Calculations on AlGa₂In (space group R3̄m, #166) with HSE06 hybrid DFT yield a density of states within about 0.2 eV of the Fermi energy of 0.367 states/eV per atom and a Fermi-surface average of v_F of 12.17 10⁵ m/s.